Relaxed structures from a DFT study of the reaction Si-H + CH3OH → Si-OCH3 + H2 of one molecule with one Si-H bond in hydrogenated amorphous silicon, with 10% H (modelled as H12Si108)

They can include metastable forms, forms that only their symmetry keeps from distorting, and reference structures, such as a clean host or a free molecule. Many lattices were held, and may come from another functional. Learned potentials proposed many of the starting structures, and made any amorphous part.

A cell of the film with the gas or its products, at a minimum along the reaction's path (1 C, 16 H, 1 O and 108 Si atoms), relaxed in r2SCAN+rVV10:
126
Lattice="13.0923 -0.1068 0.4186 -0.1023 13.1515 -0.1951 0.4196 -0.1973 13.6696" pbc="T T T"
H 3.348 3.461 0.248
Si 1.947 6.137 0.241
Si 9.059 2.804 0.294
H 6.824 0.57 0.355
Si 8.701 10.291 0.444
Si 12.151 4.855 0.496
Si 4.36 8.606 0.527
Si 4.805 10.896 0.553
Si 9.403 12.437 1.01
Si 11.233 2.835 1.261
Si 3.451 4.529 1.287
Si 5.761 5.203 1.287
Si 0.044 6.484 1.599
Si 2.972 11.911 1.593
Si 11.665 12.475 1.609
Si 6.711 10.736 1.723
Si 7.741 4.01 1.786
Si 12.815 10.322 1.823
Si 9.172 5.927 1.93
Si 7.685 7.679 1.891
Si 9.547 9.084 2.228
Si 11.761 8.336 2.5
Si 4.17 8.077 2.822
Si 7.946 12.318 2.793
Si 3.186 0.802 3.042
Si 1.34 10.935 3.009
Si 5.978 6.667 3.091
Si 2.691 3.208 3.226
Si 11.556 2.705 3.596
Si 5.707 9.658 3.602
Si 12.008 0.376 3.931
Si 0.646 6.149 3.877
Si 1.188 -0.03 4.049
Si 7.675 3.092 3.967
Si 9.14 10.683 3.958
Si 0.467 3.781 4.112
Si 9.894 6.144 4.244
Si 7.237 0.82 4.389
Si 2.62 7.498 4.485
Si 4.914 0.306 4.702
Si 11.846 7.437 4.683
Si 9.796 3.86 4.762
Si 1.466 9.498 4.881
Si 7.586 9.328 5.051
Si 10.504 12.202 5.139
Si 4.782 11.187 5.15
Si 3.71 3.505 5.341
Si 6.073 3.979 5.42
Si 6.238 6.269 5.371
Si 8.381 7.255 5.771
Si 1.845 12.967 6.039
Si 8.661 0.214 6.182
Si 4.2 7.024 6.338
Si 2.744 10.836 6.261
Si 3.753 1.378 6.414
Si 12.527 8.91 6.404
Si 6.3 10.34 6.704
Si 12.801 3.509 6.834
Si 11.493 11.028 6.928
Si 10.439 3.699 6.989
Si 3.046 5.07 7.022
Si 8.852 2.078 7.595
Si 6.825 3.383 7.553
Si 7.783 11.844 7.585
Si 0.769 5.382 7.676
Si 13.078 12.613 7.773
Si 5.32 8.529 7.87
Si 9.081 8.057 8.008
Si 9.53 10.415 8.151
Si 12.929 1.726 8.338
Si 5.047 2.054 8.259
Si 12.878 7.411 8.269
Si 2.321 10.331 8.562
H 7.357 12.674 8.742
Si 3.523 3.694 8.87
Si 10.138 4.861 9.028
Si 7.088 7.41 9.116
H 5.366 1.067 9.319
Si 6.628 5.101 9.295
Si 10.783 7.061 9.349
H 5.188 12.197 9.261
Si 1.53 2.585 9.361
Si 0.918 12.024 9.352
Si 1.214 8.421 9.472
Si 4.164 9.441 9.623
Si 9.056 1.759 9.883
Si 0.621 4.642 10.043
Si 11.4 1.721 10.102
Si 4.388 5.365 10.279
H 6.972 10.936 10.338
Si 5.501 11.177 10.298
H 3.558 0.45 10.364
Si 8.397 4.052 10.436
Si 9.869 10.915 10.406
Si 2.101 0.704 10.574
Si 3.214 7.522 10.575
Si 11.489 3.923 10.702
Si 12.152 11.197 10.984
Si 9.271 -0.065 11.382
Si 7.183 8.02 11.492
H 4.916 2.442 11.621
H 6.427 1.502 11.734
H 4.467 4.915 11.72
H 6.122 9.067 11.664
Si 12.924 9.101 11.709
Si 10.987 7.688 11.775
Si 11.596 0.192 11.925
Si 9.198 9.199 11.932
C 5.83 2.285 12.21
H 6.053 4.238 12.236
O 6.635 3.46 12.268
Si 9.777 4.23 12.302
Si 1.33 4.595 12.307
Si 4.676 11.857 12.328
H 1.95 3.239 12.398
H 5.058 0.123 12.849
Si 1.802 0.674 12.86
Si 2.937 7.934 12.898
Si 1.288 9.639 13.09
Si 2.46 11.675 13.067
H 5.556 1.967 13.222
Si 8.653 0.477 13.526
Si 10.744 5.958 13.487
H 2.811 1.488 13.6
Si 6.674 7.047 13.683
Si 12.686 0.797 13.905

A cell of the film with the gas or its products, at a minimum along the reaction's path (1 C, 16 H, 1 O and 108 Si atoms), relaxed in r2SCAN+rVV10:
126
Lattice="13.0923 -0.1068 0.4186 -0.1023 13.1515 -0.1951 0.4196 -0.1973 13.6696" pbc="T T T"
H 3.347 3.472 0.246
Si 1.95 6.16 0.236
Si 9.057 2.807 0.311
H 6.842 0.556 0.375
Si 8.708 10.301 0.446
Si 12.153 4.867 0.493
Si 4.367 8.633 0.521
Si 4.816 10.928 0.557
Si 9.42 12.44 1.014
Si 11.238 2.849 1.265
Si 3.443 4.544 1.279
Si 5.749 5.23 1.279
Si 0.046 6.5 1.594
Si 2.98 11.936 1.596
Si 11.68 12.487 1.611
Si 6.72 10.749 1.726
Si 7.731 4.032 1.789
Si 12.832 10.338 1.816
Si 9.169 5.944 1.928
Si 7.685 7.697 1.888
Si 9.552 9.096 2.231
Si 11.769 8.355 2.493
Si 4.174 8.096 2.817
Si 7.955 12.332 2.793
Si 3.187 0.826 3.042
Si 1.349 10.952 3.008
Si 5.981 6.684 3.09
Si 2.692 3.234 3.227
Si 11.558 2.719 3.6
Si 5.712 9.674 3.603
Si 12.013 0.389 3.933
Si 0.649 6.166 3.872
Si 1.193 -0.015 4.048
Si 7.668 3.109 3.971
Si 9.145 10.695 3.96
Si 0.468 3.8 4.115
Si 9.896 6.16 4.241
Si 7.236 0.834 4.385
Si 2.625 7.514 4.483
Si 4.914 0.322 4.699
Si 11.85 7.455 4.678
Si 9.795 3.876 4.758
Si 1.471 9.514 4.88
Si 7.589 9.341 5.053
Si 10.507 12.214 5.139
Si 4.786 11.202 5.151
Si 3.706 3.528 5.344
Si 6.07 3.995 5.43
Si 6.237 6.285 5.372
Si 8.382 7.268 5.77
Si 1.851 12.982 6.037
Si 8.661 0.225 6.177
Si 4.197 7.037 6.343
Si 2.748 10.851 6.261
Si 3.753 1.399 6.407
Si 12.531 8.925 6.401
Si 6.302 10.351 6.706
Si 12.803 3.526 6.836
Si 11.493 11.04 6.927
Si 10.436 3.706 6.987
Si 3.048 5.081 7.039
Si 8.845 2.088 7.589
Si 6.816 3.392 7.566
Si 7.786 11.857 7.583
Si 0.77 5.398 7.682
Si 13.079 12.627 7.766
Si 5.321 8.541 7.876
Si 9.074 8.065 8.013
Si 9.53 10.425 8.153
Si 12.944 1.741 8.334
Si 5.033 2.063 8.258
Si 12.884 7.428 8.269
Si 2.324 10.346 8.562
H 7.363 12.689 8.74
Si 3.536 3.714 8.893
Si 10.175 4.88 9.027
Si 7.083 7.407 9.126
H 5.365 1.028 9.264
Si 6.606 5.095 9.33
Si 0.908 12.031 9.347
H 5.199 12.209 9.263
Si 1.539 2.606 9.358
Si 10.789 7.085 9.353
Si 1.225 8.431 9.473
Si 4.166 9.46 9.629
Si 9.077 1.759 9.871
Si 11.416 1.721 10.096
Si 0.622 4.655 10.051
H 3.526 0.424 10.336
Si 4.39 5.355 10.343
H 6.982 10.946 10.333
Si 5.512 11.191 10.301
Si 8.44 4.068 10.394
Si 9.868 10.927 10.408
Si 2.074 0.714 10.569
Si 3.23 7.528 10.568
Si 11.492 3.918 10.717
Si 12.149 11.203 10.985
Si 9.276 -0.053 11.386
H 4.673 1.556 11.433
O 4.913 2.491 11.537
Si 7.186 8.035 11.494
H 6.133 9.09 11.664
Si 12.936 9.112 11.71
H 4.486 4.974 11.787
Si 10.994 7.701 11.78
Si 11.603 0.201 11.926
Si 9.202 9.21 11.934
H 6.888 2.004 12.008
Si 9.765 4.227 12.311
Si 1.337 4.608 12.31
Si 4.708 11.905 12.331
C 6.033 2.574 12.4
H 1.956 3.253 12.403
H 6.313 3.632 12.456
H 5.14 0.179 12.822
Si 1.807 0.7 12.861
Si 2.948 7.953 12.889
Si 1.309 9.666 13.082
Si 2.483 11.709 13.067
H 5.804 2.219 13.415
Si 8.666 0.475 13.536
Si 10.741 5.964 13.485
H 2.82 1.52 13.587
Si 6.676 7.066 13.679
Si 12.691 0.811 13.907

A cell of the film with the gas or its products, at a minimum along the reaction's path (1 C, 16 H, 1 O and 108 Si atoms), relaxed in r2SCAN+rVV10:
126
Lattice="13.0923 -0.1068 0.4186 -0.1023 13.1515 -0.1951 0.4196 -0.1973 13.6696" pbc="T T T"
H 6.82 0.597 0.328
Si 9.07 2.792 0.294
Si 1.974 6.099 0.28
H 3.343 3.396 0.359
Si 12.147 4.855 0.51
Si 4.39 8.621 0.539
Si 8.72 10.273 0.451
Si 4.835 10.926 0.548
Si 9.409 12.424 1.013
Si 11.251 2.819 1.258
Si 5.761 5.214 1.344
Si 3.454 4.505 1.352
Si 0.058 6.467 1.615
Si 3.001 11.909 1.611
Si 11.675 12.451 1.615
Si 6.73 10.718 1.73
Si 7.749 4.003 1.788
Si 12.85 10.307 1.825
Si 9.179 5.92 1.932
Si 7.703 7.679 1.908
Si 9.573 9.071 2.237
Si 11.789 8.326 2.51
Si 4.193 8.075 2.834
Si 7.962 12.3 2.8
Si 1.369 10.919 3.019
Si 3.208 0.795 3.066
Si 6.007 6.674 3.131
Si 2.71 3.195 3.278
Si 11.581 2.682 3.595
Si 5.734 9.647 3.615
Si 12.035 0.353 3.937
Si 0.669 6.127 3.892
Si 7.697 3.073 3.965
Si 9.16 10.665 3.962
Si 1.215 -0.05 4.068
Si 0.488 3.758 4.125
Si 9.92 6.128 4.243
Si 7.256 0.802 4.395
Si 2.646 7.478 4.497
Si 4.936 0.287 4.718
Si 11.873 7.419 4.693
Si 9.823 3.843 4.753
Si 1.492 9.478 4.889
Si 7.609 9.313 5.065
Si 10.531 12.174 5.138
Si 4.808 11.168 5.165
Si 3.736 3.477 5.388
Si 6.096 3.958 5.418
Si 6.265 6.252 5.402
Si 8.412 7.239 5.777
Si 1.879 12.928 6.058
Si 8.691 0.185 6.176
Si 2.777 10.797 6.281
Si 3.785 1.343 6.446
Si 4.224 7.012 6.362
Si 12.56 8.885 6.418
Si 6.324 10.324 6.721
Si 12.845 3.475 6.841
Si 11.516 11.001 6.926
Si 10.486 3.662 6.972
Si 3.09 5.054 7.068
Si 6.87 3.339 7.536
Si 8.897 2.046 7.579
Si 7.81 11.829 7.591
Si 0.804 5.346 7.699
Si 13.098 12.575 7.767
Si 5.347 8.518 7.897
Si 9.118 8.043 8.008
Si 9.556 10.399 8.156
Si 12.98 1.691 8.338
Si 5.088 2.024 8.281
Si 12.927 7.383 8.283
Si 2.352 10.277 8.585
H 7.387 12.662 8.746
Si 3.577 3.668 8.905
Si 10.265 4.845 9.002
Si 7.129 7.391 9.116
Si 6.701 5.08 9.232
H 5.207 12.141 9.241
Si 0.905 11.954 9.343
H 5.409 1.066 9.371
Si 1.586 2.534 9.36
Si 10.826 7.057 9.354
Si 1.272 8.355 9.502
Si 4.194 9.404 9.673
Si 9.113 1.729 9.862
Si 11.45 1.681 10.097
Si 0.682 4.587 10.064
H 3.529 0.31 10.331
Si 8.519 4.059 10.335
Si 4.527 5.271 10.345
Si 5.522 11.162 10.316
H 6.995 10.92 10.35
Si 9.872 10.885 10.417
Si 2.084 0.619 10.562
Si 3.289 7.449 10.621
Si 11.546 3.878 10.718
Si 12.154 11.143 10.992
H 5.959 3.085 11.256
Si 9.285 -0.085 11.381
H 4.061 2.062 11.478
Si 7.21 7.974 11.509
H 3.663 2.657 11.685
H 6.155 9.03 11.662
Si 12.966 9.061 11.724
Si 11.014 7.669 11.786
Si 11.61 0.15 11.922
O 4.82 4.733 11.908
Si 9.216 9.169 11.943
C 5.822 3.735 12.129
Si 9.802 4.207 12.289
Si 1.335 4.572 12.347
Si 4.725 11.933 12.33
H 6.774 4.223 12.367
H 1.857 3.179 12.485
H 5.137 0.224 12.779
Si 1.787 0.628 12.854
Si 2.973 7.891 12.93
H 5.517 3.105 12.968
Si 1.337 9.615 13.098
Si 2.506 11.662 13.081
Si 8.658 0.469 13.519
Si 10.744 5.943 13.489
H 2.776 1.458 13.602
Si 6.687 7.035 13.716
Si 12.682 0.764 13.904

A cell of the film after the reaction, with the volatile product taken out (1 C, 14 H, 1 O and 108 Si atoms), relaxed in r2SCAN+rVV10:
124
Lattice="13.0923 -0.1068 0.4186 -0.1023 13.1515 -0.1951 0.4196 -0.1973 13.6696" pbc="T T T"
H 6.85 0.608 0.347
Si 9.105 2.796 0.318
Si 1.996 6.135 0.281
H 3.316 3.412 0.39
Si 12.199 4.848 0.513
Si 4.43 8.635 0.535
Si 8.752 10.289 0.459
Si 4.87 10.942 0.554
Si 9.446 12.438 1.023
Si 11.283 2.831 1.28
Si 5.789 5.206 1.285
Si 3.47 4.531 1.358
Si 0.082 6.481 1.618
Si 3.032 11.924 1.616
Si 11.713 12.471 1.623
Si 6.763 10.735 1.739
Si 7.776 4.013 1.797
Si 12.879 10.323 1.831
Si 9.216 5.925 1.939
Si 7.735 7.681 1.897
Si 9.598 9.082 2.243
Si 11.815 8.341 2.512
Si 4.227 8.081 2.828
Si 8 12.312 2.813
Si 1.399 10.935 3.024
Si 3.235 0.811 3.071
Si 6.032 6.663 3.098
Si 2.731 3.214 3.285
Si 11.605 2.696 3.618
Si 5.764 9.655 3.618
Si 12.062 0.367 3.949
Si 0.693 6.145 3.895
Si 7.718 3.087 3.977
Si 9.194 10.676 3.976
Si 1.242 -0.035 4.074
Si 0.508 3.777 4.144
Si 9.947 6.14 4.252
Si 7.286 0.813 4.405
Si 2.674 7.494 4.491
Si 4.964 0.298 4.721
Si 11.898 7.438 4.697
Si 9.842 3.857 4.773
Si 1.52 9.493 4.895
Si 7.638 9.323 5.069
Si 4.835 11.178 5.168
Si 10.563 12.189 5.156
Si 3.758 3.489 5.388
Si 6.118 3.971 5.431
Si 6.287 6.263 5.38
Si 8.433 7.247 5.78
Si 1.901 12.947 6.064
Si 8.717 0.2 6.191
Si 2.802 10.817 6.286
Si 3.808 1.356 6.444
Si 4.251 7.023 6.352
Si 12.585 8.901 6.424
Si 6.353 10.334 6.724
Si 12.848 3.498 6.861
Si 11.549 11.016 6.947
Si 10.485 3.689 7.003
Si 3.098 5.072 7.053
Si 8.907 2.06 7.602
Si 6.882 3.359 7.555
Si 7.838 11.838 7.6
Si 0.819 5.367 7.706
Si 13.135 12.594 7.797
Si 5.373 8.523 7.893
Si 9.136 8.048 8.018
Si 9.584 10.406 8.167
Si 5.098 2.04 8.28
Si 12.94 7.4 8.292
Si 12.982 1.708 8.354
Si 2.385 10.301 8.591
H 7.412 12.67 8.755
Si 3.571 3.682 8.882
Si 10.234 4.856 9.048
Si 7.145 7.395 9.127
H 5.226 12.156 9.245
Si 6.687 5.084 9.271
H 5.425 1.08 9.364
Si 1.584 2.568 9.369
Si 10.841 7.064 9.371
Si 0.978 12.001 9.373
Si 1.286 8.386 9.504
Si 4.224 9.412 9.668
Si 9.114 1.742 9.888
Si 11.455 1.7 10.116
Si 0.685 4.622 10.076
Si 4.487 5.284 10.338
H 7.02 10.936 10.344
Si 5.547 11.173 10.315
H 3.612 0.439 10.386
Si 8.485 4.055 10.401
Si 9.923 10.906 10.423
Si 2.152 0.69 10.588
Si 3.297 7.474 10.625
Si 11.549 3.897 10.74
Si 12.208 11.179 11.002
H 5.839 3.058 11.1
Si 9.318 -0.074 11.399
Si 7.242 8.005 11.505
H 6.19 9.062 11.666
Si 12.992 9.087 11.732
Si 11.045 7.684 11.799
Si 11.644 0.174 11.942
H 4.305 2.62 11.902
C 5.167 3.3 11.934
O 4.726 4.664 11.877
Si 9.253 9.191 11.95
Si 9.811 4.218 12.321
Si 1.391 4.591 12.342
Si 4.763 11.948 12.334
H 2.001 3.231 12.436
H 5.183 0.237 12.777
Si 1.845 0.677 12.875
H 5.712 3.146 12.87
Si 3.002 7.925 12.934
Si 1.368 9.649 13.101
Si 2.542 11.696 13.085
Si 8.688 0.479 13.536
Si 10.791 5.948 13.5
H 2.845 1.498 13.618
Si 6.722 7.041 13.693
Si 12.73 0.791 13.919

A cell of the film after the reaction, with the volatile product taken out (1 C, 14 H, 1 O and 108 Si atoms), relaxed in r2SCAN+rVV10:
124
Lattice="13.0923 -0.1068 0.4186 -0.1023 13.1515 -0.1951 0.4196 -0.1973 13.6696" pbc="T T T"
H 6.847 0.611 0.346
Si 9.103 2.797 0.315
Si 1.997 6.137 0.28
H 3.321 3.414 0.384
Si 12.198 4.848 0.51
Si 4.427 8.637 0.533
Si 8.748 10.289 0.458
Si 4.867 10.944 0.554
Si 9.441 12.439 1.021
Si 11.28 2.832 1.278
Si 5.788 5.209 1.285
Si 3.471 4.532 1.354
Si 0.081 6.48 1.616
Si 3.029 11.925 1.615
Si 11.709 12.472 1.621
Si 6.761 10.737 1.738
Si 7.774 4.013 1.794
Si 12.876 10.325 1.829
Si 9.214 5.926 1.937
Si 7.732 7.681 1.894
Si 9.596 9.083 2.242
Si 11.813 8.341 2.509
Si 4.225 8.082 2.826
Si 7.997 12.315 2.812
Si 1.395 10.936 3.023
Si 3.232 0.813 3.069
Si 6.03 6.665 3.098
Si 2.73 3.216 3.282
Si 11.602 2.698 3.616
Si 5.761 9.656 3.616
Si 12.058 0.369 3.947
Si 0.69 6.146 3.893
Si 7.715 3.088 3.975
Si 9.191 10.677 3.974
Si 1.239 -0.034 4.072
Si 0.506 3.778 4.142
Si 9.944 6.142 4.25
Si 7.282 0.815 4.404
Si 2.671 7.495 4.49
Si 4.961 0.3 4.719
Si 11.895 7.439 4.695
Si 9.839 3.859 4.772
Si 1.518 9.494 4.893
Si 7.634 9.324 5.067
Si 4.832 11.181 5.166
Si 10.559 12.19 5.154
Si 3.755 3.491 5.386
Si 6.115 3.973 5.428
Si 6.285 6.265 5.38
Si 8.431 7.249 5.778
Si 1.898 12.949 6.063
Si 8.713 0.201 6.19
Si 2.799 10.818 6.284
Si 3.805 1.358 6.442
Si 4.248 7.024 6.351
Si 12.582 8.903 6.422
Si 6.349 10.335 6.723
Si 12.846 3.498 6.859
Si 11.546 11.018 6.946
Si 10.483 3.69 7.001
Si 3.096 5.074 7.054
Si 8.904 2.061 7.6
Si 6.879 3.36 7.551
Si 7.834 11.839 7.598
Si 0.816 5.368 7.704
Si 13.132 12.596 7.796
Si 5.37 8.525 7.893
Si 9.134 8.05 8.016
Si 9.581 10.408 8.166
Si 5.094 2.043 8.278
Si 12.937 7.401 8.29
Si 12.98 1.709 8.354
Si 2.383 10.303 8.591
H 7.408 12.671 8.753
Si 3.569 3.685 8.884
Si 10.233 4.857 9.047
Si 7.143 7.397 9.124
H 5.222 12.158 9.245
Si 6.687 5.086 9.265
H 5.421 1.08 9.36
Si 1.582 2.57 9.369
Si 10.839 7.066 9.369
Si 0.976 12.002 9.372
Si 1.284 8.388 9.502
Si 4.222 9.413 9.668
Si 9.112 1.742 9.885
Si 11.452 1.701 10.115
Si 0.684 4.623 10.075
Si 4.492 5.284 10.34
H 7.016 10.939 10.346
Si 5.544 11.175 10.315
H 3.609 0.443 10.386
Si 8.483 4.056 10.399
Si 9.92 10.907 10.421
Si 2.15 0.692 10.587
Si 3.295 7.474 10.625
Si 11.548 3.898 10.739
Si 12.205 11.181 11.001
H 5.826 3.037 11.076
Si 9.314 -0.073 11.397
Si 7.239 8.005 11.504
H 6.188 9.063 11.665
Si 12.99 9.089 11.73
Si 11.043 7.686 11.798
Si 11.64 0.176 11.941
H 4.315 2.623 11.935
C 5.184 3.295 11.93
O 4.753 4.662 11.876
Si 9.25 9.192 11.948
Si 9.809 4.219 12.319
Si 1.392 4.593 12.34
Si 4.759 11.95 12.334
H 2.008 3.235 12.434
H 5.177 0.24 12.776
Si 1.841 0.679 12.874
H 5.76 3.147 12.851
Si 3 7.928 12.932
Si 1.365 9.651 13.099
Si 2.538 11.698 13.084
Si 8.684 0.48 13.533
Si 10.789 5.948 13.498
H 2.841 1.501 13.617
Si 6.72 7.043 13.691
Si 12.726 0.793 13.918

A cell of the film with the gas or its products, at a minimum along the reaction's path (1 C, 16 H, 1 O and 108 Si atoms), relaxed in r2SCAN+rVV10:
126
Lattice="12.8895 0.1706 -0.2173 0.1676 13.565 -0.2378 -0.2162 -0.2357 13.3633" pbc="T T T"
H 11.996 3.502 -0.155
Si 12.398 2.069 -0.068
Si 4.036 8.951 0.229
Si 11.53 10.646 0.272
Si 4.793 13.223 0.261
Si 6.192 6.153 0.464
Si 8.456 5.281 0.621
H 10.994 7.1 0.631
H 0.378 7.797 0.594
Si 9.528 7.348 0.707
Si 0.909 11.058 0.771
H 12.795 6.38 1.084
H 11.285 13.459 1.11
H 1.637 6.649 1.179
Si 3.18 3.368 1.313
H 1.846 4.05 1.326
C 0.621 7.028 1.323
Si 7.224 9.911 1.265
Si 8.567 13.306 1.29
Si 6.565 12.121 1.399
Si 5.712 8.167 1.641
Si 7.141 1.804 1.799
Si 12.01 0.964 1.92
Si 4.77 4.993 1.919
Si 2.757 9.961 1.949
Si 3.191 13.351 1.989
Si 0.963 12.835 2.246
Si 9.101 9.044 2.348
Si 8.19 3.772 2.4
O 0.551 7.667 2.625
Si 10.905 10.535 2.598
H 11.007 6.583 3.016
H 12.768 7.415 2.986
Si 3.392 1.836 3.088
Si 9.682 12.575 3.238
H 12.833 4.732 3.332
Si 2.228 8.114 3.408
Si 3.895 11.6 3.359
Si 3.625 6.295 3.465
Si 6.445 4.743 3.593
Si 6.016 12.547 3.611
Si 5.619 1.407 3.672
Si 10.722 1.034 3.829
Si 4.966 8.238 3.918
Si 9.384 2.874 4.19
Si 10.564 6.75 4.448
Si 8.679 8.145 4.463
Si 12.419 10.385 4.501
Si 0.689 12.277 4.55
Si 6.71 6.887 4.656
Si 7.986 11.995 4.791
Si 0.47 4.634 4.956
Si 2.782 4.737 5.108
Si 2.762 2.32 5.3
Si 5.942 3.184 5.266
Si 10.131 4.684 5.419
Si 1.124 8.45 5.441
Si 2.858 12.015 5.378
Si 12.178 0.695 5.543
Si 12.548 6.837 5.642
Si 7.932 2.178 5.898
Si 8.64 10.033 5.929
Si 0.531 2.545 6.048
H 11.265 4.21 6.273
Si 10.94 10.711 6.29
Si 7.589 0.035 6.716
Si 3.389 0.483 6.757
Si 6.766 6.31 6.913
Si 3.355 10.415 7.01
Si 11.388 12.951 6.975
Si 2.823 8.108 7.146
Si 5.331 4.489 7.215
Si 8.818 5.258 7.206
Si 3.283 5.638 7.207
Si 5.472 -0.042 7.765
Si 8.38 3.129 7.944
Si 12.075 7.312 7.903
Si 12.128 9.657 7.995
Si 7.388 10.066 7.984
Si 5.298 11.259 8.134
Si 9.427 13.332 8.128
Si 1.305 10.69 8.281
Si 0.829 2.883 8.367
Si 6.659 7.916 8.65
Si 0.368 12.776 8.642
Si 1.94 0.839 8.723
Si 10.141 6.255 8.789
Si 6.319 3.34 9.017
Si 2.146 4.701 9.121
Si 9.771 1.871 9.277
Si 8.966 11.308 9.352
Si 2.582 7.985 9.535
Si 11.87 2.945 9.646
Si 0.797 6.511 9.696
Si 5.523 1.211 9.756
Si 8.266 6.924 10
Si 11.129 10.451 9.978
Si 4.865 7.618 10.177
Si 2.209 10.112 10.315
Si 4.354 11.006 10.296
Si 12.341 12.472 10.527
Si 7.201 4.865 10.566
Si 10.849 4.902 10.582
Si 3.302 1.004 10.69
H 12.543 2.2 10.761
Si 3.348 4.57 11.284
Si 12.253 6.675 11.327
Si 8.988 1.76 11.444
Si 8.092 11.855 11.441
Si 6.971 0.51 11.508
Si 5.323 5.775 11.543
Si 3.428 12.596 11.649
Si 5.109 9.365 11.695
Si 11.062 8.844 11.759
Si 8.958 4.08 11.909
Si 10.823 0.394 12.045
Si 8.849 8.095 11.956
Si 1.332 11.535 11.987
H 2.377 5.336 12.137
Si 7.298 9.805 12.326
Si 3.643 2.552 12.46
H 0.16 5.955 12.664
Si 9.858 12.308 12.965
H 2.897 7.639 13.097
Si 5.601 1.382 13.237
H 0.746 1.547 13.181

A cell of the film with the gas or its products, at a minimum along the reaction's path (1 C, 16 H, 1 O and 108 Si atoms), relaxed in r2SCAN+rVV10:
126
Lattice="12.8895 0.1706 -0.2173 0.1676 13.565 -0.2378 -0.2162 -0.2357 13.3633" pbc="T T T"
Si 12.579 2.062 -0.151
Si 4.052 9.06 0.182
Si 4.833 13.32 0.234
Si 11.554 10.745 0.258
Si 6.231 6.258 0.437
Si 8.482 5.396 0.633
H 11.081 7.215 0.669
Si 9.603 7.444 0.723
Si 0.927 11.172 0.746
H 11.341 13.584 1.081
Si 3.253 3.399 1.247
H 1.903 4.016 1.198
H 10.849 4.13 1.242
H 12.534 5.588 1.267
Si 7.265 10.018 1.252
Si 8.61 13.413 1.267
Si 6.605 12.226 1.379
Si 5.736 8.281 1.577
Si 7.176 1.906 1.783
Si 12.075 1.09 1.884
H 11.171 4.077 1.915
Si 4.812 5.052 1.859
Si 2.789 10.095 1.891
Si 3.228 13.457 1.96
H 1.3 5.632 2.104
Si 1.002 12.94 2.23
Si 8.19 3.886 2.407
C 0.241 5.64 2.371
Si 9.122 9.134 2.352
H 12.871 6.816 2.514
Si 10.926 10.629 2.58
H 10.844 6.689 3.006
Si 3.448 1.93 3.069
O 12.846 4.811 3.135
Si 9.729 12.686 3.213
Si 3.938 11.72 3.328
Si 3.633 6.296 3.394
Si 2.581 8.324 3.488
Si 6.435 4.833 3.592
Si 6.065 12.654 3.594
Si 5.668 1.502 3.663
Si 10.764 1.157 3.787
Si 4.983 8.291 3.841
Si 9.398 2.976 4.182
Si 10.531 6.844 4.452
Si 8.659 8.253 4.47
Si 12.46 10.47 4.452
Si 0.723 12.369 4.525
Si 6.7 6.961 4.693
Si 8.036 12.11 4.775
Si 0.512 4.743 4.918
Si 2.828 4.821 5.114
Si 2.79 2.411 5.274
Si 5.968 3.275 5.276
Si 1.134 8.513 5.327
Si 10.14 4.782 5.424
Si 2.893 12.108 5.351
Si 12.207 0.791 5.509
Si 12.55 6.932 5.615
Si 7.969 2.28 5.899
Si 8.669 10.144 5.916
Si 0.552 2.647 6.01
H 11.315 4.307 6.221
Si 10.987 10.789 6.258
Si 7.63 0.137 6.707
Si 3.422 0.577 6.73
Si 6.823 6.389 6.949
Si 11.423 13.039 6.94
Si 3.38 10.505 6.982
Si 2.816 8.204 7.106
Si 5.37 4.577 7.232
Si 3.327 5.751 7.199
Si 8.888 5.344 7.255
Si 5.509 0.048 7.739
Si 12.142 7.405 7.911
Si 8.419 3.216 7.953
Si 12.173 9.747 7.975
Si 7.424 10.173 7.971
Si 5.325 11.35 8.112
Si 9.476 13.438 8.115
Si 0.864 2.997 8.335
Si 1.346 10.789 8.261
Si 0.406 12.876 8.607
Si 1.973 0.947 8.69
Si 6.721 8.019 8.655
Si 10.224 6.348 8.839
Si 6.362 3.423 9.032
Si 2.18 4.811 9.111
Si 9.829 1.978 9.277
Si 9.009 11.412 9.33
Si 2.63 8.083 9.506
Si 5.573 1.285 9.739
Si 11.929 3.064 9.651
Si 0.846 6.619 9.749
Si 11.163 10.545 9.946
Si 8.324 7.021 10.01
Si 4.912 7.716 10.153
Si 2.254 10.207 10.293
Si 4.396 11.103 10.276
Si 12.373 12.559 10.486
Si 7.261 4.956 10.57
Si 3.348 1.083 10.652
H 12.627 2.268 10.715
Si 10.958 5.027 10.672
Si 3.398 4.654 11.26
Si 9.047 1.861 11.445
Si 8.149 11.944 11.428
Si 7.035 0.594 11.487
Si 5.367 5.873 11.518
Si 12.349 6.849 11.45
Si 3.46 12.686 11.628
Si 11.098 8.968 11.746
Si 5.155 9.462 11.668
Si 9.017 4.182 11.931
Si 10.877 0.479 12.015
Si 8.9 8.188 11.969
Si 1.361 11.63 11.956
H 2.421 5.39 12.131
Si 7.343 9.898 12.313
Si 3.723 2.624 12.404
H 0.221 6.388 12.92
H 12.17 3.288 13.031
Si 9.909 12.41 12.952
H 0.896 1.321 13.105
H 2.904 7.741 13.085
Si 5.662 1.465 13.205
